First-principles data

Compound; Case; Theory; Remark; Result
Al-doped polar orthorhombic HfO2 (Pca2₁) with Al on 6.25% of cation sites and charge-compensating vacancies on 1.56% of O sites; (111) thin film under +1% epitaxial strain, equal biaxial, one Hf30Al2O63 SQS supercell, single-domain, Cartesian 1 along the longest lattice vector of the polar cell, 3 along +P with fluorite as the zero of polarization; PBEsol; not checked against measurements; substrate-clamped piezoelectric constant d33,f in the out-of-plane direction -2.17 pm/V
HfO2 (Pca2₁) doped with Sn at 6.25% of the cation sublattice; (111) thin film under +2% epitaxial strain, equal biaxial, one Hf30Sn2O64 SQS supercell, single-domain, Cartesian 1 along the longest lattice vector of the polar cell, 3 along +P with fluorite as the zero of polarization; r2SCAN; not checked against measurements; substrate-clamped piezoelectric constant d33,f in the out-of-plane direction -2.45 pm/V
Y-doped polar orthorhombic HfO2 (Pca2₁) with Y on 12.5% of cation sites and charge-compensating vacancies on 3.12% of O sites; (111) thin film under +2% epitaxial strain, equal biaxial, one Hf28Y4O62 SQS supercell, single-domain, Cartesian 1 along the longest lattice vector of the polar cell, 3 along +P with fluorite as the zero of polarization; r²SCAN+rVV10; "not checked against measurements; functionals disagree widely"; substrate-clamped piezoelectric constant d33,f in the out-of-plane direction 7.72 pm/V
polar orthorhombic (Pca21) ZrO2 with Ti on 12.5% of the cation sites; (001) film at -2% biaxial strain, one quasi-random Zr28Ti4O64 cell, single domain, axis 1 the long one and 3 along the polarization as counted from fluorite; r²SCAN+rVV10; not checked against measurements; substrate-clamped piezoelectric constant d33,f in the out-of-plane direction -2.98 pm/V
wurtzite AlN with In on 33.3% of the cation sites; (0001) film at -2% biaxial strain, one quasi-random Al32In16N48 cell, single domain; PBEsol; the same calculation in r2SCAN+rVV10 missed its lab check; substrate-clamped piezoelectric constant d33,f in the out-of-plane direction 2.77 pm/V
w-AlN with 6.25% Si and 2.08% compensating vacancies on the cation sublattice; (0001)-oriented film at +3% biaxial strain, single Al44Si3N48 special quasirandom structure, monodomain; r²SCAN+rVV10; this method missed its lab check; substrate-clamped piezoelectric constant d33,f in the out-of-plane direction 7.52 pm/V
Sr-doped polar orthorhombic Hf0.5Zr0.5O2 (Pca2₁) with Sr on 3.12% of cation sites and charge-compensating vacancies on 1.56% of O sites; (111) thin film under -3% epitaxial strain, equal biaxial, one Zr16Hf15SrO63 SQS supercell, single-domain, Cartesian 1 along the longest lattice vector of the polar cell, 3 along +P with fluorite as the zero of polarization; r2SCAN; not checked against measurements; substrate-clamped piezoelectric constant d33,f in the out-of-plane direction -6.04 pm/V
La,Ta-codoped polar orthorhombic HfO2 (Pca2₁) with 6.25% La and 6.25% Ta on the cation sites; (001) thin film under -2% epitaxial strain, equal biaxial, one Hf28La2Ta2O64 SQS supercell, single-domain, Cartesian 1 along the longest lattice vector of the polar cell, 3 along +P with fluorite as the zero of polarization; PBEsol; not checked against measurements; substrate-clamped piezoelectric constant d33,f in the out-of-plane direction -2.31 pm/V
(Zn, Ti)-codoped w-AlN with Zn on 8.33% and Ti on 8.33% of cation sites; (0001)-oriented film at -2% biaxial strain, single Al40Zn4Ti4N48 special quasirandom structure, monodomain; LDA; the same calculation in r2SCAN+rVV10 missed its lab check; substrate-clamped piezoelectric constant d33,f in the out-of-plane direction 3.80 pm/V
polar orthorhombic (Pca21) Hf0.5Zr0.5O2 with Ba on 3.12% of the cation sites and compensating vacancies on 1.56% of the O sites; (001) film at +1% biaxial strain, one quasi-random Zr16Hf15BaO63 cell, single domain, axis 1 the long one and 3 along the polarization as counted from fluorite; PBEsol; not checked against measurements; substrate-clamped piezoelectric constant d33,f in the out-of-plane direction -5.09 pm/V
wurtzite-structure Al0.67Sc0.33N with 8.33% of its cation sites occupied by La; (0001)-oriented film at +2% biaxial strain, single Al28Sc16La4N48 special quasirandom structure, monodomain; r2SCAN; the same calculation in r2SCAN+rVV10 missed its lab check; substrate-clamped piezoelectric constant d33,f in the out-of-plane direction 15.95 pm/V
wurtzite AlN with Gd on 16.7% of the cation sites; (0001) film at -1% biaxial strain, one quasi-random Al40Gd8N48 cell, single domain; LDA; the same calculation in r2SCAN+rVV10 missed its lab check; substrate-clamped piezoelectric constant d33,f in the out-of-plane direction 5.02 pm/V
Mg-doped polar orthorhombic Hf0.5Zr0.5O2 (Pca2₁) with Mg on 3.12% of cation sites and charge-compensating vacancies on 1.56% of O sites; (001) thin film under +1% epitaxial strain, equal biaxial, one Zr16Hf15MgO63 SQS supercell, single-domain, Cartesian 1 along the longest lattice vector of the polar cell, 3 along +P with fluorite as the zero of polarization; r²SCAN+rVV10; not checked against measurements; substrate-clamped piezoelectric constant d33,f in the out-of-plane direction -4.47 pm/V
wurtzite-structure AlN with 4.17% of its cation sites occupied by B; (0001)-oriented film at -1% biaxial strain, single Al46B2N48 special quasirandom structure, monodomain; r2SCAN; the same calculation in r2SCAN+rVV10 missed its lab check; substrate-clamped piezoelectric constant d33,f in the out-of-plane direction 2.92 pm/V
polar orthorhombic (space group No. 29) Hf0.5Zr0.5O2 co-substituted with Al (12.5% of cation sites) and Si (6.25% of cation sites) plus compensating O-site vacancies (3.12% of O sites); σ = 0, Hf13Zr13Al4Si2O62 SQS (one configuration), monodomain, direction 1 = longest axis, direction 3 = +P defined from the fluorite structure; LDA; "not checked against measurements; functionals disagree widely"; d33,f (clamped film, along c) -2.74 pm/V
Lu-doped polar orthorhombic ZrO2 (Pca2₁) with Lu on 6.25% of cation sites and charge-compensating vacancies on 1.56% of O sites; (001) thin film under -2% epitaxial strain, equal biaxial, one Zr30Lu2O63 SQS supercell, single-domain, Cartesian 1 along the longest lattice vector of the polar cell, 3 along +P with fluorite as the zero of polarization; LDA; "not checked against measurements; functionals disagree widely"; substrate-clamped piezoelectric constant d33,f in the out-of-plane direction -2.42 pm/V
wurtzite-structure GaN with 33.3% of its cation sites occupied by La; (0001)-oriented film at +2% biaxial strain, single Ga32La16N48 special quasirandom structure, monodomain; PBEsol; "the same calculation in r2SCAN+rVV10 missed its lab check; functionals disagree widely"; substrate-clamped piezoelectric constant d33,f in the out-of-plane direction 11.41 pm/V
wurtzite GaN with In on 16.7% of the cation sites; (0001) film at -1% biaxial strain, one quasi-random Ga40In8N48 cell, single domain; r2SCAN; the same calculation in r2SCAN+rVV10 missed its lab check; substrate-clamped piezoelectric constant d33,f in the out-of-plane direction 1.88 pm/V
wurtzite-structure AlN with 8.33% of its cation sites occupied by Gd; (0001)-oriented film at +3% biaxial strain, single Al44Gd4N48 special quasirandom structure, monodomain; PBEsol; the same calculation in r2SCAN+rVV10 missed its lab check; substrate-clamped piezoelectric constant d33,f in the out-of-plane direction 10.25 pm/V
wurtzite-structure GaN with 8.33% of its cation sites occupied by La; (0001)-oriented film at +3% biaxial strain, single Ga44La4N48 special quasirandom structure, monodomain; LDA; the same calculation in r2SCAN+rVV10 missed its lab check; substrate-clamped piezoelectric constant d33,f in the out-of-plane direction 4.54 pm/V
La-doped polar orthorhombic Hf0.5Zr0.5O2 (Pca2₁) with La on 6.25% of cation sites and charge-compensating vacancies on 1.56% of O sites; (111) thin film under -2% epitaxial strain, equal biaxial, one Hf15Zr15La2O63 SQS supercell, single-domain, Cartesian 1 along the longest lattice vector of the polar cell, 3 along +P with fluorite as the zero of polarization; PBEsol; not checked against measurements; substrate-clamped piezoelectric constant d33,f in the out-of-plane direction -6.28 pm/V
(Mg, Ti)-codoped w-AlN with Mg on 8.33% and Ti on 8.33% of cation sites; (0001)-oriented film at +3% biaxial strain, single Al40Mg4Ti4N48 special quasirandom structure, monodomain; PBEsol; the same calculation in r2SCAN+rVV10 missed its lab check; substrate-clamped piezoelectric constant d33,f in the out-of-plane direction 15.10 pm/V
(Mg, Si)-codoped w-GaN with Mg on 8.33% and Si on 8.33% of cation sites; (0001)-oriented film at 0% biaxial strain, single Ga40Mg4Si4N48 special quasirandom structure, monodomain; r2SCAN; the same calculation in r2SCAN+rVV10 missed its lab check; substrate-clamped piezoelectric constant d33,f in the out-of-plane direction 1.97 pm/V
Pca2₁ HfO2; (001)-oriented film, ε = -2% (biaxial), monodomain, x1 along the long cell axis, x3 along P referenced to fluorite; r²SCAN+rVV10; not checked against measurements; substrate-clamped piezoelectric constant d33,f in the out-of-plane direction -1.87 pm/V